First-principles data

Crystal, Symmetry, System, Functional, Remark, Result
hexagonal Mg2Ti3O8, "P63mc, hexagonal", Mo at the Ti position, "r2SCAN, against HSE06's band edges", -, donor level below the CBM 1.32 eV; depth of the deepest CTL from the closest band edge 1.64 eV
tetragonal Nb9VO25, "I-4, tetragonal", Ti at the Nb position, "r2SCAN, against HSE06's band edges", -, donor level below the CBM 2.17 eV; acceptor energy level E_A measured from the top of the valence band 1.34 eV; depth of the deepest CTL from the closest band edge 1.34 eV
CdZn3Se4, P-43m, interstitial Mg, a hydrogen-like model (on r2SCAN's band mass), a hydrogen-like estimate, donor level below the CBM 0.02 eV; depth of the deepest CTL from the closest band edge 0.07 eV
orthorhombic Sr2La2O5, "Cmce, orthorhombic", interstitial N, "r2SCAN, against HSE06's band edges", -, donor level below the CBM 3.14 eV; acceptor energy level E_A measured from the top of the valence band 2.15 eV; depth of the deepest CTL from the closest band edge 2.15 eV
hexagonal Mg3BN3, -, interstitial Cu, a hydrogen-like model (on r2SCAN's band mass), a hydrogen-like estimate, donor level below the CBM 0.07 eV
Ga3AlN4, Pm, Pd on Al's site, "r2SCAN, against HSE06's band edges", -, donor level below the CBM 2.75 eV; acceptor energy level E_A measured from the top of the valence band 2.28 eV; depth of the deepest CTL from the closest band edge 1.44 eV
tetragonal Zn2GeSiP4, "I-4, tetragonal", Co at the Si position, "r2SCAN, against HSE06's band edges", -, donor level below the CBM 1.48 eV; acceptor energy level E_A measured from the top of the valence band 0.83 eV; depth of the deepest CTL from the closest band edge 0.83 eV
vysotskite (PdS), "P42/m, tetragonal", Ru at the Pd position, "r2SCAN, against HSE06's band edges", -, donor level below the CBM 0.23 eV; depth of the deepest CTL from the closest band edge 0.23 eV
orthorhombic BaAl4O7, "Pnma, orthorhombic", interstitial Sc, a hydrogen-like model (on r2SCAN's band mass), a hydrogen-like estimate, donor level below the CBM 0.04 eV
tetragonal ordered Zr0.75Ti0.25O2, "I-42m, tetragonal", Sc at the Zr position, "r2SCAN, against HSE06's band edges", -, donor level below the CBM 4.04 eV; depth of the deepest CTL from the closest band edge 1.09 eV; acceptor energy level E_A measured from the top of the valence band 1.09 eV; classical energy barrier to non-radiative capture at the defect 1.08 eV; acceptor-related emission peak energy 2.71 eV
pyrite-type GeN2, "Pa-3, cubic", Ir at the Ge position, "r2SCAN, against HSE06's band edges", -, donor level below the CBM 3.53 eV; acceptor energy level E_A measured from the top of the valence band 0.96 eV; depth of the deepest CTL from the closest band edge 0.96 eV
tetragonal Ga2SiS, "I-42d, tetragonal", Ca at the Ga position, "r2SCAN, against HSE06's band edges", -, donor level below the CBM 1.44 eV; acceptor energy level E_A measured from the top of the valence band 1.02 eV; depth of the deepest CTL from the closest band edge 1.02 eV
triclinic ordered Ga1.75Al0.25O3, "P-1, triclinic", interstitial Ni, "r2SCAN, against HSE06's band edges", -, donor level below the CBM 0.93 eV; depth of the deepest CTL from the closest band edge 1.95 eV
β-Si3N4, -, interstitial Ag, "r2SCAN, against HSE06's band edges", -, donor level below the CBM 1.31 eV; acceptor energy level E_A measured from the top of the valence band 4.65 eV; depth of the deepest CTL from the closest band edge 1.31 eV
rhombohedral CdIn4Sb4Se, "R3m, rhombohedral", interstitial P, "r2SCAN+rVV10, against HSE06's band edges", -, donor level below the CBM 0.31 eV
Se2O5, P21/c, S on Se's site, "r2SCAN+rVV10, against HSE06's band edges", -, donor level below the CBM 3.28 eV; acceptor energy level E_A measured from the top of the valence band 2.55 eV; depth of the deepest CTL from the closest band edge 2.12 eV